First-principles data

We ran r2SCAN+rVV10 on FeCsTe2 in I4/mcm, #140 and found that its largest atomic moment is 3.50 μB, its magnetisation is 0.00 T and its lead of parallel spins over the best other order is -334 meV per magnetic atom. We ran r2SCAN on Ti2MnLaO6 in Pmc21, #26 and found that its largest atomic moment is 4.15 μB, its magnetisation is 0.41 T, its size of the spin polarisation at Fermi level is 100 % and its lead of parallel spins over the best other order is -18 meV per magnetic atom. When YMnGe in P4/nmm is calculated with r2SCAN, the largest atomic moment is 3.78 μB, the magnetisation is 0.00 T, the size of the spin polarisation at Fermi level is 0.00 % and the lead of parallel spins over the best other order is -115 meV per magnetic atom. When CuSi2O5 in P2/m is calculated with r2SCAN+U+rVV10 (remark: the magnetic order is undecided), the largest atomic moment is 0.75 μB, the magnetisation is 0.13 T and the lead of parallel spins over the best other order is 0.0 meV per magnetic atom. When NiGeO6H6 in R-3, #148 is calculated with r2SCAN+U (remark: the magnetic order is undecided), the largest atomic moment is 1.73 μB, the magnetisation is 0.00 T and the lead of parallel spins over the best other order is 0.0 meV per magnetic atom. We ran r2SCAN on Ta3V2Si3C in P63/mcm (remark: the magnetic order is undecided) and found that its largest atomic moment is 0.21 μB, its magnetisation is 0.00 T, its size of the spin polarisation at Fermi level is 0.00 % and its lead of parallel spins over the best other order is 0.0 meV per magnetic atom. When AlCo2Sc in Fm-3m, #225 is calculated with r2SCAN (remark: the magnetic order is undecided), the largest atomic moment is 0.64 μB, the magnetisation is 0.00 T, the size of the spin polarisation at Fermi level is 0.00 % and the lead of parallel spins over the best other order is -1 meV per magnetic atom. When PaCo5H2 in Cmmm is calculated with r2SCAN, the largest atomic moment is 2.00 μB, the magnetisation is 0.83 T, the size of the spin polarisation at Fermi level is 6 % and the lead of parallel spins over the best other order is 59 meV per magnetic atom. We ran r2SCAN+U on manganochromite (manganese(II) chromite) and found that its largest atomic moment is 4.02 μB, its magnetisation is 0.15 T and its lead of parallel spins over the best other order is -25 meV per magnetic atom. In the lab, it shows a saturation moment per atom of 0.171 μB (spinel, net moment below Curie temperature, conical spiral structure). We ran r2SCAN+rVV10 on PaSr4N4 in C2/m, #12 and found that its largest atomic moment is 0.04 μB, its magnetisation is 0.00 T and its size of the spin polarisation at Fermi level is 0.00 %. When GaRh12Co3 in Im-3m, #229 is calculated with r2SCAN, the largest atomic moment is 2.25 μB, the magnetisation is 0.60 T, the size of the spin polarisation at Fermi level is 36 % and the lead of parallel spins over the best other order is 91 meV per magnetic atom. When NiSbO4 in Cmmm, #65 is calculated with r2SCAN, the largest atomic moment is 1.00 μB, the magnetisation is 0.19 T, the size of the spin polarisation at Fermi level is 100 % and the lead of parallel spins over the best other order is 13 meV per magnetic atom. We ran r2SCAN on antiperovskite SnCo3C and found that its largest atomic moment is 0.97 μB, its magnetisation is 0.60 T, its size of the spin polarisation at Fermi level is 43 % and its lead of parallel spins over the best other order is 46 meV per magnetic atom. When V13S27 in P21, #4 is calculated with r2SCAN+rVV10 (remark: the magnetic order is undecided), the largest atomic moment is 1.73 μB, the magnetisation is 0.30 T, the size of the spin polarisation at Fermi level is 100 % and the lead of parallel spins over the best other order is 0.0 meV per magnetic atom. We ran r2SCAN on In26WLiP26 in F-43m, #216 and found that its largest atomic moment is 3.11 μB, its magnetisation is 0.00 T and its lead of parallel spins over the best other order is -5 meV per magnetic atom. When Ru4Ta5KSe2 in P4/mmm, #123 is calculated with r2SCAN+rVV10 (remark: the magnetic order is undecided), the largest atomic moment is 0.15 μB, the magnetisation is 0.01 T, the size of the spin polarisation at Fermi level is 29 % and the lead of parallel spins over the best other order is 0.0 meV per magnetic atom. We ran r2SCAN+U on NiRbO2 in I-42d, #122 and found that its largest atomic moment is 1.80 μB, its magnetisation is 0.00 T and its lead of parallel spins over the best other order is -217 meV per magnetic atom. We ran HSE06 on AuCu11Sr3RbO16 in Imm2, #44 (remark: the magnetic order is undecided) and found that its largest atomic moment is 0.70 μB, its magnetisation is 0.03 T and its lead of parallel spins over the best other order is -81 meV per magnetic atom. We ran r2SCAN+rVV10 on PtCs2O2 in I4/mmm, #139 and found that its largest atomic moment is 0.69 μB, its magnetisation is 0.00 T and its lead of parallel spins over the best other order is -3 meV per magnetic atom. When loellingite iron diarsenide is calculated with r2SCAN+rVV10, the largest atomic moment is 0.75 μB, the magnetisation is 0.00 T, the size of the spin polarisation at Fermi level is 0.00 % and the lead of parallel spins over the best other order is -122.3 meV per magnetic atom. When KCa2LaFe2O9Te in P21, #4 is calculated with r2SCAN, the largest atomic moment is 3.68 μB, the magnetisation is 0.00 T and the lead of parallel spins over the best other order is -277 meV per magnetic atom. When V3Mn2Ca2NaO12 in I41/acd, #142 is calculated with r2SCAN+U, the largest atomic moment is 4.15 μB, the magnetisation is 0.00 T and the lead of parallel spins over the best other order is -2 meV per magnetic atom. We ran r2SCAN on BeAg24Sr7F48 in P1, #1 (remark: the magnetic order is undecided) and found that its largest atomic moment is 0.45 μB, its magnetisation is 0.00 T and its lead of parallel spins over the best other order is 0.0 meV per magnetic atom. When Sn19Mn18Sc3 in C2/m, #12 is calculated with r2SCAN, the largest atomic moment is 3.71 μB, the magnetisation is 0.00 T, the size of the spin polarisation at Fermi level is 0.00 % and the lead of parallel spins over the best other order is -24 meV per magnetic atom. When Ni8Cu2Te9 in P4, #75 is calculated with r2SCAN, the largest atomic moment is 0.49 μB, the magnetisation is 0.00 T, the size of the spin polarisation at Fermi level is 0.00 % and the lead of parallel spins over the best other order is -6 meV per magnetic atom. When Fe3Mn4MgLa7O24 in R3, #146 is calculated with HSE06, the largest atomic moment is 3.90 μB and the magnetisation is 0.00 T. We ran r2SCAN on In17NbMo2TcO36 in P1 (remark: the magnetic order is undecided) and found that its largest atomic moment is 1.69 μB, its magnetisation is 0.05 T and its lead of parallel spins over the best other order is 0.0 meV per magnetic atom. When Pt2Hg2O7 in Fd-3m, #227 is calculated with SCAN (remark: the magnetic order is undecided), the largest atomic moment is 0.13 μB, the magnetisation is 0.04 T, the size of the spin polarisation at Fermi level is 6 % and the lead of parallel spins over the best other order is 1 meV per magnetic atom. We ran r2SCAN on CsCe12O24 in R-3 (remark: the magnetic order is undecided) and found that its largest atomic moment is 0.13 μB, its magnetisation is 0.02 T and its size of the spin polarisation at Fermi level is 92 %. When MnWN2 in P63/mmc is calculated with r2SCAN, the largest atomic moment is 3.99 μB, the magnetisation is 0.00 T and the lead of parallel spins over the best other order is -151 meV per magnetic atom. When Nb5S8 in C2/m, #12 is calculated with r2SCAN+rVV10 (remark: the magnetic order is undecided), the largest atomic moment is 0.12 μB, the magnetisation is 0.02 T, the size of the spin polarisation at Fermi level is 5 % and the lead of parallel spins over the best other order is 1 meV per magnetic atom. We ran r2SCAN on Ba3CrO5 in I4/mcm and found that its largest atomic moment is 1.46 μB, its magnetisation is 0.00 T and its lead of parallel spins over the best other order is -2 meV per magnetic atom.